Computed values

hexagonal BaPdZn [#187] by DFT-r2SCAN => λ at the reflectance dip 430 nm, reflectivity at the dip 40 %
MgRhPd14 [Amm2] by DFT-r2SCAN => Drude plasma energy ħΩ_p 4.48 eV, square root of the mean-square Fermi velocity 3.23 ×10⁵ m/s, figure of merit ρ_0λ 10.2 ×10⁻¹⁶ Ω m², minimum unscreened plasma frequency 3.82 eV, ħω_p (max) 4.80 eV, resistivity × MFP along the best axis 8.95 ×10⁻¹⁶ Ω m²
tetragonal Ca₄BiAs₂ [#122] by r2SCAN+rVV10 => CIELAB lightness 59, color coordinate a* -6, b* (CIELAB color) -14, C*_ab 15
orthorhombic ZrMnNi [#74] by DFT-r2SCAN => average Bader charge of Zr 1.25 e, average Bader charge of Mn -0.24 e, average Bader charge of Ni -1.01 e
hexagonal bismuth fluoride [#194] by DFT-r2SCAN => effective mass of holes in the a–b plane 12 m_0, hole effective mass along c 0.62 m_0
triclinic Ca₂Fe(PO₄)₂·4H₂O [#2] by r2SCAN+U => single-crystal elastic constant C44 20.5 GPa, single-crystal elastic constant C55 29.5 GPa, single-crystal elastic constant C66 40.8 GPa, single-crystal elastic constant C14 -2.5 GPa, single-crystal elastic constant C15 -0.7 GPa, single-crystal elastic constant C16 0.4 GPa
orthorhombic Ho₂ZnS₄ [#62] by DFT-r2SCAN => rigidity modulus 31.1 GPa, Young's modulus E 81.8 GPa, Poisson's ratio (μ) 0.31, volumetric mass density 5.26 g/cm3, bulk modulus 72.8 GPa, universal anisotropy index A^U 0.04
orthorhombic MgFeAl₄ [#51] by DFT-r2SCAN => average Bader volume per Mg atom 6.7 Å^3, average Bader volume per Fe atom 30.9 Å^3, average Bader volume per Al atom 14.6 Å^3
hexagonal La₃AgAl₃Si₂ [#189] by DFT-r2SCAN => reflectance at 450 nm 55 %, reflectance at 550 nm 60 %, reflectance at 633 nm 57 %, reflectance at 650 nm 57 %
orthorhombic Na₅CoF₈ [#65] by r2SCAN+U => μ_0M 0.24 T
Sr5Sn3F [I4/mcm] by DFT-r2SCAN => log-log slope of magnetic moment versus volume 0.43, bulk modulus 34.2 GPa
orthorhombic Sr₃Pt₃Ga₂ [#62] by DFT-r2SCAN => average Bader charge of Sr 1.36 e, average Bader charge of Pt -1.52 e, average Bader charge of Ga 0.23 e
tetragonal CeCd(AsO₄)₂ [#119] by DFT-r2SCAN => cell volume per atom 13.4 A^3/atom
triclinic Rb₄Fe₂S₅ [#2] by r2SCAN+rVV10 => cell volume per atom 28.2 A^3/atom
kappa-Hf₉W₄S by DFT-r2SCAN => 5d orbital population per Hf atom (occupied states) 3.0, band center ε_5d − E_F of occupied Hf states -1.93 eV, 5d orbital population per W atom (occupied states) 5.0, band center ε_5d − E_F of occupied W states -2.37 eV, 3p orbital population per S atom (occupied states) 4.5, band center ε_3p − E_F of occupied S states -6.20 eV
trigonal AgWAsO₆ [#163] by DFT-r2SCAN => energy separation ΔE to the next valence band 0.11 eV